Computed values

P(Ga) in hexagonal gallium nitride (charge state +2, free-carrier scattering neglected, defect concentration 1 × 10²⁰ cm⁻³, directionally averaged) was studied in r²SCAN + T-matrix and Boltzmann transport (remark: this method missed its lab check on dopants that give free carriers; the defect's scattering is probably a little low), where its reduction of the lattice thermal conductivity at 300 K equals 39 % and its added thermal resistivity at 300 K equals 2.6 m K/kW.
Nb on C's site in 4H-SiC (space group P63mc) (4H polytype, quasi-cubic (k) C site, charge +1, Nb relaxed off the site, no free-carrier scattering, 1e20 defects/cm³, averaged over directions) was studied in HSE06 (partly with r²SCAN force constants) + T-matrix and Boltzmann transport (remark: the same calculation in r2SCAN missed its lab check on dopants that give free carriers; the defect's scattering is probably a little low; from a small supercell, whose images affect the defect strongly), where its reduction of the lattice thermal conductivity at 300 K equals 70 % and its added thermal resistivity at 300 K equals 5.0 m K/kW.